Calculated properties

When GaIn2BN4 [Cm] (at 2 GPa) is calculated with DFT-PBE, the longest distance from N to its first shell of neighbours is 2.129 Å and the change in volume is -1.472 %.
We ran DFT-PBEsol on InGaAl6N8 [Pm] (+2.4% uniaxial strain along [010]) and found that its longest distance from N to its first shell of neighbours is 2.143 Å and its mean transverse strain is -0.621 %.
When HfWMo2N4 [P2/m] (+1% biaxial strain in the (100) plane) is calculated with DFT-PBE, the longest distance from N to its first shell of neighbours is 2.265 Å and the strain normal to the (100) plane is -0.688 %.
We ran DFT-PBEsol on InGa5N6 [Cm] (-0.5% biaxial strain in the (001) plane) and found that its longest distance from N to its first shell of neighbours is 2.115 Å and its strain normal to the (001) plane is 0.409 %.